First-principles data

When the O interstitial near the Al2O3/4H-SiC(0001) interface (5.0 Å from interface 2 into the 4H-SiC, C-face (000-1) 4H-SiC in contact with Al2O3, 1×C + 2×Si bonds for Q = +2, 3×Si bonds for Q = -2) is calculated with HSE06 (remark: one site in one model; one charge is only metastable; this method missed its lab check), the thermodynamic transition level ε(+2/+1) relative to the 4H-SiC valence band maximum is -0.21 eV, the EC − E(+2/+1) for 4H-SiC is 3.34 eV, the Et − Ev (+2/+1), a-Al2O3 is 2.34 eV and the separation between the amorphous Al2O3 conduction-band edge and the +2/+1 trap level, EC − Et is 3.10 eV. We ran RPBE on r²SCAN+rVV10 geometries on a Pca2_1 Hf0.5Zr0.5O2(111) ferroelectric capacitor with Ir(111) electrodes under short-circuit boundary conditions (6 cation planes thick, ordered alloy, fcc Ir strained to fit the film, abrupt single-domain model, polarization counted from cubic fluorite, with 1/2 F added for each outermost cation at its top interface, polarized away from the top interface) (remark: not checked against measurements; includes any change in the interface's reconstruction) and found that its energy change from the stoichiometric interface (relative to F2 at 0 K, uncorrected) is -2.37 eV per F added. We ran r²SCAN on an O atom (bonded to 2 In and 2 Ga; 3.11 Å from the defect) at an O vacancy holding two H (charge 0; as two H on metals; the missing O was bonded to 2 In and 1 Ga; nearest metals Ga at 1.9 Å, Ga at 2.7 Å, In at 2.9 Å, Ga at 3.2 Å and In at 3.3 Å) in indium gallium oxide (amorphous, 1 In per 2 Ga) (remark: such values missed their lab check; a learned potential made the glass) and found that its NQCC C_Q for ¹⁷O is 3.23 MHz and its η (EFG) is 0.36. We ran r²SCAN on HSE06 geometries on C on N's site next to Hf on Al's site in wurtzite AlN (P63mc) (charge +1, spin 1/2, about C3v symmetry, nucleus: Al with 4 N at 1.89 to 1.90 Å, 2.87 Å from the atom with the most spin) (remark: the isotropic part lacks core polarization) and found that its ²⁷Al isotropic hyperfine coupling constant is 7.78 MHz and its ²⁷Al dipolar hyperfine coupling b (A∥ = a_iso + 2b) is 0.30 MHz. When the etch step (*N)2(*NH)SiCl + HF(g) → (*N)(*NH)SiClF + *NH (HF breaking the Si-N back bond (to *N)) on (0001) surface of β-Si3N4 terminated by NH2 (6.0 nm⁻²) and NH (6.0 nm⁻²) (A_cell = 1.50 nm²) is calculated with HSE06-D3(BJ)//r²SCAN+rVV10 with a CCSD(T) cluster correction (remark: r2SCAN+rVV10 missed its lab check on barriers; a higher saddle may lie on the way; the saddle covers only a later part of the step; the saddle covers only part of the step), the ΔE‡_rev is 0.80 eV. We ran rev-vdW-DF2 on IrCl3 adsorbed on Si-terminated IrSi(011) (axes b < a < c) precovered with 3.8 N(CH3)2 per nm² (slab cell with a surface area of 1.57 nm²) (remark: the layer rearranges into a higher form than its reference, and a lower one may exist; an adsorbed state may be short-lived; it may split as it lands) and found that its net charge of the adsorbed species by Bader analysis is -1.84 e, its work function change upon adsorption, ΔΦ is 0.80 eV and its highest harmonic vibrational frequency of the adsorbate is 312 cm-1. We ran LAK on r²SCAN geometries on an O atom (bonded to 3 In and 1 Ga; 2.68 Å from the defect) at an O vacancy (charge +2; the missing O was bonded to 2 In and 1 Ga; nearest metals Ga at 1.7 Å, In at 2.1 Å, In at 2.3 Å, In at 3.2 Å and Ga at 3.3 Å) in a-InGaZnO (In:Ga:Zn = 3:1:1) (remark: such values missed their lab check; a learned potential made the glass; the sign means little, as η is near 1) and found that its NQCC C_Q for ¹⁷O is -3.27 MHz. When F at the S position (FS) in stibnite Sb2S3 (Pnma, No. 62) (4c site, 3-fold coordinated by antimony, average site–Sb distance 2.75 Å) is calculated with r²SCAN+rVV10 with HSE06 band edges (remark: this method missed its lab check), the trap level Et − Ev (+/-) is 1.35 eV and the trap depth Ec − Et (+/-) is 0.48 eV.